As measured, undoped Ag2SnSe3 (phase not stated) has a band gap of 0.81 eV (293 K, photoelectric gap, photoconductivity). When Na substituting for Ag (site 1 of 3) in Ag2SnSe3 (space group Fdd2) (1 in 8) is calculated with HISS (remark: doubtful), the calculated largest spacing between adjacent energy levels near the Fermi level is 0.853 eV.
Measurements on SnTe (Fm-3m) find a longitudinal speed of sound of 3.23 km/s (298 K), a transverse speed of sound of 1838 m/s and a Debye temperature of 132 K (cubic). When rock-salt SnTe (space group Fm-3m) is calculated with DFT (r2SCAN), the polycrystalline longitudinal elastic wave velocity v<sub>l</sub> is 3.648 km/s, the polycrystalline shear wave velocity is 2.183 km/s and the θ<sub>D</sub>^el is 225.7 K.
We ran DFT (PBEsol) on Ga substituting for Al in BaAgAlH6 (space group F-43m) (1 in 4) and found that its near-Fermi-level density of states (DOS, window half-width ≈ 0.4 eV) is 0.075 states/eV per atom.
When the Ti<sub>5</sub>Mn<sub>4</sub>Co (110) surface (space group P4/mmm, tetragonal) (8.3 Å thick film) is calculated with DFT (r2SCAN) (remark: doubtful), the near-Fermi-level density of states (DOS, window half-width ≈ 0.2 eV) is 0.863 states/eV per atom, the spin polarization near the Fermi level is -37.93 % and the largest atomic spin magnetic moment is 3.377 μ_B.
When Zn<sub>Ni</sub> (site 3 of 4) in MoNi<sub>9</sub>Al<sub>2</sub> (space group P4/mmm, tetragonal) (1/36 substitution) is calculated with r2SCAN+rVV10 (remark: doubtful: the average over energy may be far from the value at the Fermi level itself, and can even change the other way), the near-Fermi-level density of states (DOS, window half-width ≈ 0.4 eV) is 0.621 states/eV per atom.
When the AgCo<sub>2</sub>NiF<sub>8</sub> (010) surface (space group Cmmm, orthorhombic) (10.2 Å thick film) is calculated with hybrid DFT (HSE06) (remark: not the ground state), the calculated band gap is 0.00 eV.
When a (110) thin film of La<sub>2</sub>AuCu (approximately 8 Å thick, indexed in the ordered unit cell, with Pt on the outermost Au sites) is calculated with DFT (PBEsol), the near-Fermi-level density of states (DOS, window half-width ≈ 0.2 eV) is 0.865 states/eV per atom.
When Au<sub>15</sub>AgIn<sub>4</sub> (space group P4/mmm, tetragonal) is calculated with DFT (r2SCAN), the near-Fermi-level density of states (DOS, window half-width ≈ 0.4 eV) is 0.313 states/eV per atom.